Calculated properties

the gas-phase protolysis Ru(acac)2(CO)2 + HI → Ru(acac)I(CO)2 + Hacac (Hacac: acetylacetone (enol), acac: acetylacetonate) was studied in transition-state theory with Eckart tunneling on ωB97M-V//ωB97X-D3(BJ) (ωB97X-V for some structures) (remark: this method missed its lab check on rates), where its decadic logarithm of the reaction rate constant in cm³ per molecule per second at 100 °C in the high-pressure limit equals -21.0, its decadic logarithm of the reaction rate constant in cm³ per molecule per second at 200 °C in the high-pressure limit equals -19.4, its decadic logarithm of the reaction rate constant in cm³ per molecule per second at 300 °C in the high-pressure limit equals -18.4 and its decadic logarithm of the reaction rate constant in cm³ per molecule per second at 400 °C in the high-pressure limit equals -17.6.